With r2SCAN+rVV10//rev-vdW-DF2, we obtain for the reaction CFO* → CF* + O* on Ir(100) (remark: not checked against measurements) a ΔE of reaction with adsorbates at infinite separation of -0.07 eV.